Computed values

- α-cristobalite SiO2(101) with 4.9 single silanols per nm², reaction O-SnMe(NMe2)2* + O3 → O-Sn(NMe2)2(OOOMe)* (oxidant's insertion; following O-H* + SnMe(NMe2)3 → O-SnMe(NMe2)2* + HNMe2; the grafted Sn is bonded to one O of the surface), 1.63 nm² cell: r²SCAN+rVV10 (remark: a structure isn't fully relaxed; its electronic state is in doubt) d(Sn–O) at the TS (bond formed) 2.20 Å, d(C–O) at the TS (bond formed) 2.71 Å, transition-state interatomic distance of the Sn–C bond broken in the reaction 2.45 Å, lower bound on the magnitude of the imaginary frequency at the transition state 215 cm⁻¹